Relaxed structures from a DFT study of an adlayer of Al(CH3) on Al-terminated D023-ZrAl3(110)

They can include metastable forms and reference structures, such as a clean host or a free molecule. Learned potentials proposed many of the starting structures, and made any amorphous part.

A slab (Al82C16H48Zr18), relaxed in rev-vdW-DF2 with the first 48 atoms held:
164
Lattice="12.1265 0 0 -0.2084 12.1247 0 0 0 27.5" pbc="T T F"
Al 6.063 0 6
Al 0.993 1.01 6
Al 8.05 2.021 6
Al 2.979 3.031 6
Al 10.036 4.042 6
Al 4.966 5.052 6
Al -0.104 6.062 6
Al 6.952 7.073 6
Al 1.882 8.083 6
Al 8.938 9.094 6
Al 3.869 10.104 6
Al 10.925 11.114 6
Al 3.529 0.505 7.417
Zr 10.662 1.439 7.417
Zr 5.437 2.602 7.417
Al 0.444 3.537 7.417
Al 7.502 4.546 7.417
Zr 2.508 5.481 7.417
Zr 9.41 6.644 7.417
Al 4.416 7.579 7.417
Al 11.474 8.588 7.417
Zr 6.481 9.523 7.417
Zr 1.256 10.685 7.417
Al 8.389 11.62 7.417
Al 6.063 0 8.834
Al 0.993 1.01 8.834
Al 8.05 2.021 8.834
Al 2.979 3.031 8.834
Al 10.036 4.042 8.834
Al 4.966 5.052 8.834
Al -0.104 6.062 8.834
Al 6.952 7.073 8.834
Al 1.882 8.083 8.834
Al 8.938 9.094 8.834
Al 3.869 10.104 8.834
Al 10.925 11.114 8.834
Zr 3.451 0.581 10.25
Al 10.584 1.516 10.25
Al 5.515 2.525 10.25
Zr 0.522 3.46 10.25
Zr 7.423 4.623 10.25
Al 2.43 5.558 10.25
Al 9.488 6.567 10.25
Zr 4.495 7.502 10.25
Zr 11.396 8.665 10.25
Al 6.403 9.599 10.25
Al 1.334 10.608 10.25
Zr 8.467 11.543 10.25
Al 6.05 0.002 11.645
Al 8.043 2.013 11.62
Al 10.039 4.043 11.59
Al -0.094 6.07 11.618
Al 1.884 8.081 11.619
Al 3.849 10.108 11.635
Al 10.935 11.142 11.627
Al 1.009 1.018 11.679
Al 3.002 3.017 11.69
Al 4.985 5.057 11.71
Al 6.95 7.068 11.662
Al 8.957 9.105 11.721
Zr 2.514 5.499 12.995
Zr 6.442 9.517 13.043
Zr 10.658 1.451 13.117
Zr 5.454 2.598 13.096
Al 0.498 3.538 13.126
Zr 9.414 6.615 13.099
Zr 1.248 10.669 13.063
Al 7.475 4.54 13.191
Al 4.359 7.593 13.213
Al 11.463 8.569 13.249
Al 8.348 11.632 13.218
Al 3.53 0.56 13.269
Al 10.086 4.055 14.289
Al 10.885 11.039 14.342
Al 7.985 2.066 14.38
Al 0.068 5.973 14.4
Al 1.834 8.154 14.437
Al 1.044 0.993 14.464
Al 2.908 3.129 14.542
Al 6.839 7.081 14.463
Al 3.83 10.19 14.484
Al 5.876 12.064 14.469
Al 5.021 5.015 14.589
Al 8.781 9.19 14.601
Al 2.897 6.105 15.725
Al 11.747 2.689 15.802
Al 8.473 5.625 15.829
Al 10.369 7.455 15.787
Al 5.974 9.189 15.822
Al 9.77 0.87 15.865
Al 1.81 11.217 15.98
H 11.042 9.699 16.209
Al 4.748 2.903 16.447
Al 4.466 0.131 16.745
Al 6.898 1.318 16.674
Al 2.24 1.8 16.747
H 8.684 10.696 16.657
Al 10.881 5.053 16.829
Al 5.425 6.625 16.752
Al 3.495 8.595 16.752
C 11.362 8.851 16.838
H 0.326 9.036 16.854
H 6.858 4.102 17.134
Al 0.727 7.043 17.06
C 9.297 11.477 17.117
H 8.509 3.463 17.213
H 2.655 4.442 17.156
Al 8.09 8.214 17.218
C 7.911 4.383 17.27
H 6.323 10.748 17.329
H 10.251 11.026 17.411
C 10.861 1.825 17.525
C 2.126 5.357 17.49
C 6.704 9.781 17.723
H 1.158 4.934 17.803
C 1.014 11.055 17.826
H -0.033 11.38 17.759
H 11.268 0.879 17.898
H 9.852 1.965 17.943
H 10.983 9.015 17.852
H 11.441 2.604 18.037
H 8.819 11.843 18.035
H 8.033 4.813 18.273
H 1.017 10.071 18.297
H 7.592 10.126 18.273
C 4.73 3.477 18.395
H 2.639 5.733 18.384
H 5.988 9.408 18.461
H 1.532 11.74 18.505
C 7.329 1.282 18.643
C 1.812 2.077 18.692
H 5.71 3.823 18.738
H 3.985 4.218 18.691
C 5.699 6.484 18.731
C 3.363 8.705 18.75
C 4.316 11.867 18.726
C 10.812 4.7 18.813
H 8.313 1.708 18.89
H 4.5 2.557 18.947
H 0.877 1.598 19.004
H 1.762 3.143 18.955
H 10.049 3.944 19.04
H 6.513 5.824 19.048
C 0.453 7.364 19.018
H 7.287 0.266 19.058
C 8.669 7.923 19.103
H 2.615 9.41 19.124
H 5.148 11.249 19.078
H 3.388 11.388 19.057
H 6.582 1.883 19.176
H 4.771 6.104 19.18
H 11.507 7.356 19.249
H 5.878 7.472 19.17
H 3.138 7.717 19.172
H 4.327 9.021 19.168
H 4.606 0.701 19.257
H 2.619 1.633 19.293
H 11.762 4.36 19.255
H 10.529 5.622 19.335
H 8.985 6.892 19.307
H 0.83 8.348 19.323
H 9.518 8.586 19.343
H 0.938 6.609 19.653
H 7.86 8.17 19.807

A slab (Al82C16H48Zr18), relaxed in rev-vdW-DF2 with the first 48 atoms held:
164
Lattice="12.1265 0 0 -0.2084 12.1247 0 0 0 27.5" pbc="T T F"
Al 6.063 0 6
Al 0.993 1.01 6
Al 8.05 2.021 6
Al 2.979 3.031 6
Al 10.036 4.042 6
Al 4.966 5.052 6
Al -0.104 6.062 6
Al 6.952 7.073 6
Al 1.882 8.083 6
Al 8.938 9.094 6
Al 3.869 10.104 6
Al 10.925 11.114 6
Al 3.529 0.505 7.417
Zr 10.662 1.439 7.417
Zr 5.437 2.602 7.417
Al 0.444 3.537 7.417
Al 7.502 4.546 7.417
Zr 2.508 5.481 7.417
Zr 9.41 6.644 7.417
Al 4.416 7.579 7.417
Al 11.474 8.588 7.417
Zr 6.481 9.523 7.417
Zr 1.256 10.685 7.417
Al 8.389 11.62 7.417
Al 6.063 0 8.834
Al 0.993 1.01 8.834
Al 8.05 2.021 8.834
Al 2.979 3.031 8.834
Al 10.036 4.042 8.834
Al 4.966 5.052 8.834
Al -0.104 6.062 8.834
Al 6.952 7.073 8.834
Al 1.882 8.083 8.834
Al 8.938 9.094 8.834
Al 3.869 10.104 8.834
Al 10.925 11.114 8.834
Zr 3.451 0.581 10.25
Al 10.584 1.516 10.25
Al 5.515 2.525 10.25
Zr 0.522 3.46 10.25
Zr 7.423 4.623 10.25
Al 2.43 5.558 10.25
Al 9.488 6.567 10.25
Zr 4.495 7.502 10.25
Zr 11.396 8.665 10.25
Al 6.403 9.599 10.25
Al 1.334 10.608 10.25
Zr 8.467 11.543 10.25
Al 8.045 2.024 11.558
Al 10.03 4.054 11.613
Al -0.105 6.082 11.619
Al 1.891 8.075 11.64
Al 1.006 1.017 11.713
Al 2.951 3.019 11.716
Al 4.959 5.045 11.69
Al 6.929 7.071 11.69
Al 8.96 9.117 11.694
Al 3.882 10.056 11.653
Al 10.941 11.113 11.663
Al 5.875 12.122 11.663
Zr 9.409 6.677 12.964
Zr 6.503 9.527 13.027
Al 3.54 0.381 13.093
Zr 10.667 1.422 13.087
Zr 5.389 2.576 13.142
Al 7.465 4.578 13.128
Zr 2.503 5.476 13.075
Zr 1.248 10.663 13.121
Al 0.401 3.575 13.242
Al 4.482 7.546 13.2
Al 11.466 8.576 13.195
Al 8.417 11.59 13.191
Al 8.083 2.078 14.203
Al 9.879 4.255 14.337
Al -0.095 6.114 14.386
Al 5.06 5.078 14.535
Al 7.041 7.01 14.536
Al 1.956 8.008 14.479
Al 3.921 10.007 14.461
Al 10.899 11.011 14.524
Al 8.895 9.119 14.573
Al 6.102 12.011 14.566
Al 1.027 0.877 14.683
Al 2.817 3.261 14.687
Al 4.217 1.252 15.417
Al 11.364 2.605 15.734
Al 9.727 0.644 15.81
Al 6.319 3.072 15.819
Al 9.828 6.896 15.764
Al 6.148 9.168 15.856
Al 0.792 10.056 15.926
Al 3 5.858 16.032
H 2.732 0 16.602
Al 8.952 3.264 16.654
H 11.671 4.631 16.68
Al 5.648 6.463 16.689
Al 0.245 7.551 16.701
Al 3.652 8.406 16.687
Al 10.367 9.476 16.748
Al 1.672 2.362 16.914
H 7.755 11.368 16.958
C 3.735 0.139 17.056
H 3.884 11.217 17.112
C 0.109 3.817 17.169
C 8.572 0.084 17.307
Al 5.942 0.442 17.26
H 1.064 4.342 17.335
Al 12.03 0.089 17.352
H 8.358 5.552 17.415
H 7.972 0.985 17.52
C 9.248 6.191 17.529
H 5.575 3.715 17.71
H 1.967 10.133 17.722
C 5.739 2.622 17.817
H 7.627 8.605 17.79
C 6.757 9.278 17.769
C 2.92 5.351 18.005
C 1.095 10.752 18.004
H 3.555 0.522 18.064
H 11.784 3.613 18.149
H 10.03 5.628 18.054
H 4.767 2.289 18.205
H 3.666 4.558 18.159
H 8.943 7.006 18.2
H 7.072 10.233 18.187
H 8.856 11.944 18.246
H 2.003 5.049 18.519
H 6.008 8.865 18.453
H 6.493 2.548 18.612
C 6.114 6.084 18.605
H 3.276 6.23 18.556
C 0.29 7.075 18.645
H 1.586 11.547 18.586
C 8.953 3.216 18.668
C 3.51 8.785 18.666
C 9.964 9.587 18.714
H 0.512 10.13 18.695
H 6.589 5.108 18.771
H -0.105 6.061 18.805
C 2.12 2.248 18.871
H 3.797 9.815 18.922
H 6.817 6.842 18.974
H 9.058 10.149 18.963
H 8.812 2.203 19.073
H 3.102 2.694 19.085
H 9.918 3.583 19.051
H 8.185 3.874 19.1
H 1.284 7.116 19.102
H 2.521 8.602 19.102
H 9.798 8.555 19.059
C 11.45 0.631 19.193
H 5.219 6.117 19.241
H 11.764 7.767 19.198
H 4.221 8.12 19.182
C 5.703 12.065 19.187
H 2.111 1.243 19.312
H 11.251 1.71 19.259
H 10.788 9.994 19.314
H 1.377 2.841 19.426
H 5.411 11.025 19.375
H 10.533 0.118 19.515
H 6.894 0.095 19.66
H 5.189 0.585 19.716
H 0.103 0.387 19.932

A slab (Al82C16H48Zr18), relaxed in rev-vdW-DF2 with the first 48 atoms held:
164
Lattice="12.1265 0 0 -0.2084 12.1247 0 0 0 27.5" pbc="T T F"
Al 6.063 0 6
Al 0.993 1.01 6
Al 8.05 2.021 6
Al 2.979 3.031 6
Al 10.036 4.042 6
Al 4.966 5.052 6
Al -0.104 6.062 6
Al 6.952 7.073 6
Al 1.882 8.083 6
Al 8.938 9.094 6
Al 3.869 10.104 6
Al 10.925 11.114 6
Al 3.529 0.505 7.417
Zr 10.662 1.439 7.417
Zr 5.437 2.602 7.417
Al 0.444 3.537 7.417
Al 7.502 4.546 7.417
Zr 2.508 5.481 7.417
Zr 9.41 6.644 7.417
Al 4.416 7.579 7.417
Al 11.474 8.588 7.417
Zr 6.481 9.523 7.417
Zr 1.256 10.685 7.417
Al 8.389 11.62 7.417
Al 6.063 0 8.834
Al 0.993 1.01 8.834
Al 8.05 2.021 8.834
Al 2.979 3.031 8.834
Al 10.036 4.042 8.834
Al 4.966 5.052 8.834
Al -0.104 6.062 8.834
Al 6.952 7.073 8.834
Al 1.882 8.083 8.834
Al 8.938 9.094 8.834
Al 3.869 10.104 8.834
Al 10.925 11.114 8.834
Zr 3.451 0.581 10.25
Al 10.584 1.516 10.25
Al 5.515 2.525 10.25
Zr 0.522 3.46 10.25
Zr 7.423 4.623 10.25
Al 2.43 5.558 10.25
Al 9.488 6.567 10.25
Zr 4.495 7.502 10.25
Zr 11.396 8.665 10.25
Al 6.403 9.599 10.25
Al 1.334 10.608 10.25
Zr 8.467 11.543 10.25
Al 6.049 -0.001 11.634
Al 8.047 2.019 11.608
Al 10.056 4.041 11.626
Al -0.088 6.077 11.636
Al 1.895 8.079 11.621
Al 3.849 10.098 11.64
Al 10.94 11.138 11.626
Al 1.008 1.018 11.683
Al 2.993 3.012 11.695
Al 4.976 5.056 11.684
Al 6.933 7.07 11.691
Al 8.947 9.098 11.701
Zr 2.524 5.484 13.013
Zr 9.44 6.639 13.036
Zr 6.437 9.511 13.042
Zr 10.654 1.442 13.121
Zr 5.466 2.62 13.083
Al 0.461 3.559 13.149
Al 7.499 4.605 13.14
Zr 1.252 10.665 13.065
Al 4.418 7.567 13.231
Al 8.373 11.563 13.194
Al 3.521 0.58 13.279
Al 11.48 8.553 13.263
Al 8.039 1.901 14.316
Al 10.898 11.02 14.336
Al 9.934 4.146 14.397
Al 0.018 5.973 14.427
Al 1.86 8.115 14.427
Al 5.859 12.061 14.435
Al 1.021 1.003 14.48
Al 3.815 10.185 14.496
Al 2.912 3.098 14.58
Al 4.875 5.09 14.589
Al 7.06 6.986 14.631
Al 8.779 9.164 14.568
Al 6.887 3.843 15.68
Al 11.701 2.801 15.761
Al 2.694 6.041 15.821
Al 10.105 7.242 15.799
Al 5.919 9.091 15.79
Al 9.868 0.839 15.874
H 10.853 9.433 16.018
Al 1.77 11.177 15.97
Al 4.409 0.096 16.724
Al 6.85 1.308 16.674
Al 3.432 8.507 16.748
H 0.205 9.075 16.737
H 8.735 10.667 16.677
Al 2.174 1.726 16.776
Al 4.628 2.879 16.757
Al 5.384 6.571 16.769
C 11.274 8.739 16.762
Al 10.569 4.991 16.982
Al 0.344 7.022 17.035
C 9.385 11.434 17.11
Al 7.955 8.158 17.232
H 6.309 10.764 17.226
H 8.74 3.647 17.323
C 7.894 4.352 17.313
H 8.253 5.396 17.289
H 10.346 10.964 17.346
H 2.669 4.289 17.44
C 10.908 1.807 17.499
C 2.112 5.23 17.572
H 10.869 9.002 17.747
C 6.636 9.802 17.672
H 11.358 0.865 17.833
H 1.086 4.893 17.78
C 1.071 10.925 17.847
H 0.071 11.38 17.904
H 9.924 1.908 17.981
H 11.502 2.584 17.997
H 8.967 11.803 18.055
H 0.978 9.904 18.221
H 7.538 10.125 18.216
H 7.351 4.192 18.252
H 5.895 9.513 18.427
H 2.513 5.724 18.465
H 1.726 11.464 18.542
C 7.401 1.276 18.613
C 1.696 2.003 18.709
C 4.672 3.349 18.719
C 5.66 6.423 18.745
C 3.28 8.555 18.748
C 4.314 11.777 18.685
H 8.316 1.848 18.823
H 1.304 3.011 18.904
H 3.864 10.807 18.907
H 7.544 0.26 19.005
H 5.619 3.813 19.013
C 10.658 4.587 18.957
C 0.277 7.274 19.017
H 0.955 1.272 19.054
H 3.856 3.971 19.101
H 6.519 5.824 19.064
H 3.007 7.555 19.109
C 8.538 7.881 19.115
H 5.323 11.785 19.109
H 3.933 0.407 19.228
H 6.6 1.741 19.202
H 4.616 2.379 19.236
H 10.016 3.743 19.244
H 4.754 5.984 19.184
H 5.774 7.421 19.184
H 4.253 8.794 19.198
H 2.553 9.263 19.157
H 2.59 1.887 19.334
H 11.671 4.384 19.338
H 8.809 6.843 19.347
H 11.344 7.294 19.309
H 0.701 8.246 19.302
H 9.421 8.512 19.314
H 10.293 5.473 19.495
H 0.777 6.501 19.614
H 7.751 8.189 19.822

A slab (Al82C16H48Zr18), relaxed in rev-vdW-DF2 with the first 48 atoms held:
164
Lattice="12.1265 0 0 -0.2084 12.1247 0 0 0 27.5" pbc="T T F"
Al 6.063 0 6
Al 0.993 1.01 6
Al 8.05 2.021 6
Al 2.979 3.031 6
Al 10.036 4.042 6
Al 4.966 5.052 6
Al -0.104 6.062 6
Al 6.952 7.073 6
Al 1.882 8.083 6
Al 8.938 9.094 6
Al 3.869 10.104 6
Al 10.925 11.114 6
Al 3.529 0.505 7.417
Zr 10.662 1.439 7.417
Zr 5.437 2.602 7.417
Al 0.444 3.537 7.417
Al 7.502 4.546 7.417
Zr 2.508 5.481 7.417
Zr 9.41 6.644 7.417
Al 4.416 7.579 7.417
Al 11.474 8.588 7.417
Zr 6.481 9.523 7.417
Zr 1.256 10.685 7.417
Al 8.389 11.62 7.417
Al 6.063 0 8.834
Al 0.993 1.01 8.834
Al 8.05 2.021 8.834
Al 2.979 3.031 8.834
Al 10.036 4.042 8.834
Al 4.966 5.052 8.834
Al -0.104 6.062 8.834
Al 6.952 7.073 8.834
Al 1.882 8.083 8.834
Al 8.938 9.094 8.834
Al 3.869 10.104 8.834
Al 10.925 11.114 8.834
Zr 3.451 0.581 10.25
Al 10.584 1.516 10.25
Al 5.515 2.525 10.25
Zr 0.522 3.46 10.25
Zr 7.423 4.623 10.25
Al 2.43 5.558 10.25
Al 9.488 6.567 10.25
Zr 4.495 7.502 10.25
Zr 11.396 8.665 10.25
Al 6.403 9.599 10.25
Al 1.334 10.608 10.25
Zr 8.467 11.543 10.25
Al 6.05 0.002 11.644
Al 8.044 2.014 11.621
Al 10.039 4.043 11.591
Al -0.094 6.07 11.618
Al 1.884 8.081 11.619
Al 3.85 10.109 11.635
Al 10.935 11.143 11.627
Al 1.01 1.018 11.68
Al 3.003 3.017 11.69
Al 4.986 5.058 11.71
Al 6.95 7.068 11.661
Al 8.958 9.105 11.722
Zr 2.514 5.5 12.996
Zr 6.443 9.518 13.042
Zr 10.659 1.452 13.119
Zr 5.454 2.599 13.096
Al 0.499 3.538 13.125
Zr 9.415 6.615 13.099
Zr 1.249 10.669 13.062
Al 7.477 4.539 13.192
Al 4.359 7.595 13.211
Al 11.464 8.57 13.247
Al 8.351 11.632 13.218
Al 3.53 0.561 13.269
Al 10.085 4.057 14.291
Al 10.888 11.04 14.343
Al 7.986 2.065 14.381
Al 0.069 5.973 14.399
Al 1.835 8.155 14.439
Al 1.044 0.991 14.467
Al 2.908 3.13 14.541
Al 6.838 7.081 14.458
Al 3.831 10.192 14.486
Al 5.878 12.066 14.467
Al 5.023 5.016 14.588
Al 8.78 9.191 14.603
Al 2.902 6.106 15.724
Al 11.749 2.693 15.802
Al 8.473 5.635 15.832
Al 10.375 7.456 15.783
Al 5.981 9.191 15.82
Al 9.773 0.871 15.867
Al 1.808 11.214 15.984
H 11.047 9.705 16.212
Al 4.754 2.899 16.439
Al 4.467 0.13 16.743
Al 6.903 1.31 16.675
Al 2.244 1.799 16.745
H 8.709 10.688 16.666
Al 10.881 5.057 16.83
Al 5.433 6.627 16.752
Al 3.501 8.595 16.751
C 11.365 8.852 16.835
H 0.331 9.032 16.849
H 6.864 4.106 17.139
Al 0.736 7.041 17.061
C 9.312 11.479 17.124
H 8.515 3.467 17.208
H 2.656 4.441 17.151
Al 8.101 8.224 17.218
C 7.918 4.386 17.27
H 6.326 10.752 17.324
H 10.272 11.043 17.418
C 10.865 1.829 17.527
C 2.128 5.356 17.489
C 6.708 9.786 17.72
H 1.16 4.933 17.803
C 1.018 11.053 17.832
H -0.026 11.389 17.767
H 11.277 0.887 17.9
H 9.856 1.964 17.945
H 10.991 9.014 17.851
H 11.441 2.612 18.037
H 8.83 11.843 18.039
H 8.043 4.813 18.274
H 1.009 10.067 18.301
H 7.594 10.136 18.271
C 4.738 3.476 18.387
H 2.644 5.729 18.383
H 5.991 9.414 18.457
H 1.544 11.73 18.511
C 7.333 1.283 18.643
C 1.818 2.075 18.691
H 5.717 3.823 18.732
H 3.993 4.217 18.683
C 5.707 6.486 18.731
C 3.366 8.704 18.748
C 4.322 11.867 18.724
C 10.813 4.705 18.814
H 8.314 1.712 18.889
H 4.509 2.557 18.94
H 0.883 1.595 19.003
H 1.768 3.14 18.956
H 10.051 3.946 19.041
H 6.526 5.831 19.048
C 0.454 7.363 19.017
H 7.293 0.267 19.061
C 8.679 7.941 19.105
H 2.618 9.408 19.12
H 5.159 11.256 19.076
H 3.398 11.381 19.057
H 6.583 1.883 19.174
H 4.782 6.1 19.181
H 11.508 7.361 19.245
H 5.88 7.476 19.17
H 3.142 7.716 19.171
H 4.33 9.022 19.165
H 4.603 0.702 19.255
H 2.625 1.631 19.291
H 11.763 4.367 19.258
H 10.527 5.626 19.335
H 9.014 6.916 19.311
H 0.837 8.345 19.325
H 9.513 8.621 19.35
H 0.933 6.605 19.653
H 7.862 8.171 19.805

A slab (Al84C18H54Zr18), relaxed in rev-vdW-DF2 with the first 48 atoms held:
174
Lattice="12.1265 0 0 -0.2084 12.1247 0 0 0 27.5" pbc="T T F"
Al 6.063 0 6
Al 0.993 1.01 6
Al 8.05 2.021 6
Al 2.979 3.031 6
Al 10.036 4.042 6
Al 4.966 5.052 6
Al -0.104 6.062 6
Al 6.952 7.073 6
Al 1.882 8.083 6
Al 8.938 9.094 6
Al 3.869 10.104 6
Al 10.925 11.114 6
Al 3.529 0.505 7.417
Zr 10.662 1.439 7.417
Zr 5.437 2.602 7.417
Al 0.444 3.537 7.417
Al 7.502 4.546 7.417
Zr 2.508 5.481 7.417
Zr 9.41 6.644 7.417
Al 4.416 7.579 7.417
Al 11.474 8.588 7.417
Zr 6.481 9.523 7.417
Zr 1.256 10.685 7.417
Al 8.389 11.62 7.417
Al 6.063 0 8.834
Al 0.993 1.01 8.834
Al 8.05 2.021 8.834
Al 2.979 3.031 8.834
Al 10.036 4.042 8.834
Al 4.966 5.052 8.834
Al -0.104 6.062 8.834
Al 6.952 7.073 8.834
Al 1.882 8.083 8.834
Al 8.938 9.094 8.834
Al 3.869 10.104 8.834
Al 10.925 11.114 8.834
Zr 3.451 0.581 10.25
Al 10.584 1.516 10.25
Al 5.515 2.525 10.25
Zr 0.522 3.46 10.25
Zr 7.423 4.623 10.25
Al 2.43 5.558 10.25
Al 9.488 6.567 10.25
Zr 4.495 7.502 10.25
Zr 11.396 8.665 10.25
Al 6.403 9.599 10.25
Al 1.334 10.608 10.25
Zr 8.467 11.543 10.25
Al 3.868 10.101 11.526
Al 6.021 0.009 11.622
Al 8.049 2.039 11.644
Al 0.978 1.013 11.677
Al 2.961 3.034 11.711
Al 10.068 4.029 11.667
Al 4.969 5.081 11.716
Al -0.103 6.051 11.677
Al 6.951 7.067 11.714
Al 1.895 8.069 11.665
Al 8.924 9.073 11.653
Al 10.888 11.068 11.716
Zr 5.427 2.617 13.049
Zr 1.274 10.689 12.99
Al 8.221 11.701 12.967
Zr 10.647 1.325 13.14
Al 7.475 4.544 13.102
Al 11.493 8.562 13.137
Zr 6.467 9.525 13.104
Al 3.529 0.494 13.158
Al 0.494 3.462 13.177
Zr 2.533 5.516 13.178
Zr 9.391 6.643 13.211
Al 4.514 7.538 13.248
Al 3.876 10.083 14.14
Al 5.976 0.012 14.433
Al 10.22 3.827 14.445
Al 9.023 9.28 14.377
Al 1.129 0.946 14.512
Al 7.991 2.184 14.503
Al 2.99 2.89 14.533
Al 11.987 5.999 14.493
Al 1.737 8.208 14.459
Al 5.151 5.024 14.68
Al 11.258 10.987 14.743
Al 6.971 7.374 14.842
Al 8.971 12.032 15.384
Al 8.29 5.189 15.567
Al 5.405 2.321 15.772
Al 1.713 4.724 15.833
Al 3.366 6.633 15.815
Al 1.723 10.646 15.849
Al 10.221 7.426 15.892
Al 6.935 10.166 15.962
Al 11.178 1.566 16.077
H 4.683 8.853 16.467
H 3.973 11.736 16.702
Al 1.542 2.267 16.781
Al 11.54 4.107 16.768
Al 9.793 9.909 16.848
Al 7.263 0.735 16.858
Al 0.337 8.557 16.864
Al 5.764 6.309 17.026
C 4.233 8.03 17.034
H 7.373 3.421 17.16
C 3.087 11.28 17.173
C 7.964 4.328 17.334
H 3.204 8.356 17.28
Al 11.859 11.243 17.519
H 8.964 3.991 17.643
C 2.535 5.574 17.611
H 10.577 6.161 17.571
C 4.936 2.519 17.695
H 4.119 3.248 17.74
Al 8.081 8.017 17.708
H 3.408 10.449 17.817
H 2.631 12.034 17.826
C 6.288 10.287 17.88
H 5.465 11.012 17.946
C 10.363 1.389 17.951
H 9.518 2.092 17.978
H 3.344 4.927 17.971
C 9.764 6.796 17.972
H 4.694 7.974 18.032
H 4.564 1.573 18.106
H 1.611 5.213 18.09
H 2.662 6.556 18.08
H 7.528 4.865 18.182
H 9.97 0.415 18.281
H 5.749 2.871 18.335
H 5.886 9.354 18.284
H 9.151 6.057 18.506
H 7.085 10.605 18.559
H 11.089 1.734 18.699
C 1.932 2.141 18.739
H 10.264 7.43 18.721
C 7.334 0.963 18.84
C 11.416 4.351 18.771
C 0.729 8.092 18.783
H 2.694 1.409 19.033
C 5.573 5.807 18.962
H 0.746 7.019 19.01
H 7.592 1.996 19.117
H 2.27 3.123 19.106
H 5.316 4.745 19.076
H 11.748 5.335 19.131
H 1.691 8.522 19.116
H 12.06 3.601 19.249
H 10.398 4.196 19.158
H 8.088 0.304 19.293
H 6.362 0.721 19.293
H 1.015 1.892 19.289
H 4.767 6.393 19.432
H -0.043 8.537 19.431
H 6.483 5.987 19.55
C 0.117 11.399 19.474
C 7.793 8.238 19.683
H 1.19 11.338 19.702
H 12.037 0.217 19.855
H 11.725 10.531 19.913
H 6.754 8.388 20.006
H 8.366 9.122 20.012
H 8.196 7.368 20.226
H 9.182 11.214 21.052
H 9.776 0.815 21.258
C 9.668 11.944 21.723
H 11.259 8.858 21.986
H 0.724 1.683 22.086
Al 11.54 11.45 22.112
H 0.847 9.275 22.214
H 1.961 0.434 22.347
C 11.945 9.556 22.494
C 0.926 0.724 22.589
H 9.061 11.964 22.644
H 11.85 9.355 23.576
H 0.903 0.926 23.674
